Within r2SCAN+rVV10, the band of the bend of CH bonded to two C and Hf (mixed with the C-C stretch of CH bonded to two C and Hf; the 3rd highest in wavenumber of 6 such; 2 modes per cell) at the reacting site before the step O-Hf(C5H5)(NMe2)(OH)* + H2O → O-Hf(C5H5)(OH)2* + HNMe2 (earlier: HfCp(NMe2)3 binds at O-H and loses NMe2 as HNMe2, then H2O replaces the grafted group's NMe2 with OH, releasing HNMe2) on α-cristobalite SiO2(101) with 4.9 single silanols per nm² (1.6 nm² cell) (remark: not checked against measurements) is found to have an IR intensity per cell with the field normal to the surface of 0.3 km/mol.